{"compound": "gaseous RhCp(vtms)", "system": "name: (cyclopentadienyl)(vinyltrimethylsilane)rhodium", "method": "binary-encounter-Bethe (BEB) theory on G0W0 levels//ωB97X-D3(BJ)", "remark": "not checked against measurements", "total electron-impact ionization cross section at 8 eV [Å²]": 0.427, "total electron-impact ionization cross section at 10 eV [Å²]": 1.83, "total electron-impact ionization cross section at 12 eV [Å²]": 4.14, "total electron-impact ionization cross section at 15 eV [Å²]": 8.67, "total electron-impact ionization cross section at 20 eV [Å²]": 17.3, "total electron-impact ionization cross section at 30 eV [Å²]": 29.2}
{"compound": "gaseous InMe(SiMe3)", "system": "name: methyl(trimethylsilyl)indium", "method": "binary-encounter-Bethe (BEB) theory on G0W0 levels//ωB97X-D3(BJ)", "remark": "not checked against measurements", "total electron-impact ionization cross section at 8 eV [Å²]": 0.425, "total electron-impact ionization cross section at 10 eV [Å²]": 1.25, "total electron-impact ionization cross section at 12 eV [Å²]": 2.33, "total electron-impact ionization cross section at 15 eV [Å²]": 4.83, "total electron-impact ionization cross section at 20 eV [Å²]": 9.92, "total electron-impact ionization cross section at 30 eV [Å²]": 16.6}
{"compound": "gaseous W(OH)3", "system": "name: trihydroxotungsten", "method": "binary-encounter-Bethe (BEB) theory on G0W0 levels//ωB97X-D3(BJ)", "remark": "not checked against measurements; a ground state's spin is unsure", "total electron-impact ionization cross section at 8 eV [Å²]": 0.0578, "total electron-impact ionization cross section at 10 eV [Å²]": 0.529, "total electron-impact ionization cross section at 12 eV [Å²]": 1.06, "total electron-impact ionization cross section at 15 eV [Å²]": 2.51, "total electron-impact ionization cross section at 20 eV [Å²]": 5.01, "total electron-impact ionization cross section at 30 eV [Å²]": 8.39}
{"compound": "gaseous W(CO)(NH3)", "system": "name: ammine(carbonyl)tungsten", "method": "binary-encounter-Bethe (BEB) theory on G0W0 levels//ωB97X-D3(BJ)", "remark": "not checked against measurements", "total electron-impact ionization cross section at 8 eV [Å²]": 1.76, "total electron-impact ionization cross section at 10 eV [Å²]": 3.75, "total electron-impact ionization cross section at 12 eV [Å²]": 5.37, "total electron-impact ionization cross section at 15 eV [Å²]": 7.23, "total electron-impact ionization cross section at 20 eV [Å²]": 9.93, "total electron-impact ionization cross section at 30 eV [Å²]": 13.3}
{"compound": "gaseous Rh(Me-amd)", "system": "name: (N,N'-dimethylacetamidinato)rhodium", "method": "binary-encounter-Bethe (BEB) theory on Hartree-Fock orbitals with an ωB97M-V threshold", "remark": "not checked against measurements; a ground state's spin is unsure", "total electron-impact ionization cross section at 8 eV [Å²]": 0.411, "total electron-impact ionization cross section at 10 eV [Å²]": 1.34, "total electron-impact ionization cross section at 12 eV [Å²]": 2.56, "total electron-impact ionization cross section at 15 eV [Å²]": 4.71}
{"compound": "gaseous IrCp(NMe3)", "system": "name: (cyclopentadienyl)(trimethylamine)iridium", "method": "binary-encounter-Bethe (BEB) theory on G0W0 levels//ωB97X-D3(BJ)", "remark": "not checked against measurements", "total electron-impact ionization cross section at 8 eV [Å²]": 1.79, "total electron-impact ionization cross section at 10 eV [Å²]": 4.12, "total electron-impact ionization cross section at 12 eV [Å²]": 6.48, "total electron-impact ionization cross section at 15 eV [Å²]": 10.5, "total electron-impact ionization cross section at 20 eV [Å²]": 17.6, "total electron-impact ionization cross section at 30 eV [Å²]": 27.3}
{"compound": "gaseous MoCp2(NH2)2", "system": "name: diamidobis(cyclopentadienyl)molybdenum", "method": "binary-encounter-Bethe (BEB) theory on G0W0 levels//ωB97X-D3(BJ)", "remark": "not checked against measurements", "total electron-impact ionization cross section at 8 eV [Å²]": 0.800, "total electron-impact ionization cross section at 10 eV [Å²]": 2.50, "total electron-impact ionization cross section at 12 eV [Å²]": 5.02, "total electron-impact ionization cross section at 15 eV [Å²]": 9.56, "total electron-impact ionization cross section at 20 eV [Å²]": 17.6, "total electron-impact ionization cross section at 30 eV [Å²]": 28.6}
{"compound": "gaseous LaEt3", "system": "name: triethyllanthanum", "method": "binary-encounter-Bethe (BEB) theory on Hartree-Fock orbitals with an ωB97M-V threshold", "remark": "not checked against measurements", "total electron-impact ionization cross section at 8 eV [Å²]": 0.280, "total electron-impact ionization cross section at 10 eV [Å²]": 1.77, "total electron-impact ionization cross section at 12 eV [Å²]": 3.19, "total electron-impact ionization cross section at 15 eV [Å²]": 5.63, "total electron-impact ionization cross section at 20 eV [Å²]": 10.7, "total electron-impact ionization cross section at 30 eV [Å²]": 17.6}
{"compound": "gaseous ZrCl2(OMe)", "system": "name: dichloro(methoxo)zirconium", "method": "binary-encounter-Bethe (BEB) theory on G0W0 levels//ωB97X-D3(BJ)", "remark": "not checked against measurements", "total electron-impact ionization cross section at 8 eV [Å²]": 0.0793, "total electron-impact ionization cross section at 10 eV [Å²]": 0.365, "total electron-impact ionization cross section at 12 eV [Å²]": 0.720, "total electron-impact ionization cross section at 15 eV [Å²]": 3.00, "total electron-impact ionization cross section at 20 eV [Å²]": 6.75, "total electron-impact ionization cross section at 30 eV [Å²]": 11.7}
{"compound": "gaseous Mo(PhEt)(CO)3", "system": "name: tricarbonyl(ethylbenzene)molybdenum", "method": "binary-encounter-Bethe (BEB) theory on G0W0 levels//ωB97X-D3(BJ)", "remark": "not checked against measurements", "total electron-impact ionization cross section at 8 eV [Å²]": 0.498, "total electron-impact ionization cross section at 10 eV [Å²]": 1.86, "total electron-impact ionization cross section at 12 eV [Å²]": 3.33, "total electron-impact ionization cross section at 15 eV [Å²]": 6.34, "total electron-impact ionization cross section at 20 eV [Å²]": 13.6, "total electron-impact ionization cross section at 30 eV [Å²]": 24.3}
{"compound": "gaseous Ni(vtms)(CO)2", "system": "name: dicarbonyl(vinyltrimethylsilane)nickel", "method": "binary-encounter-Bethe (BEB) theory on Hartree-Fock orbitals with an ωB97M-V threshold", "remark": "not checked against measurements; its ionization threshold is unsure", "total electron-impact ionization cross section at 8 eV [Å²]": 0.0193, "total electron-impact ionization cross section at 10 eV [Å²]": 0.276, "total electron-impact ionization cross section at 12 eV [Å²]": 0.826, "total electron-impact ionization cross section at 15 eV [Å²]": 2.38}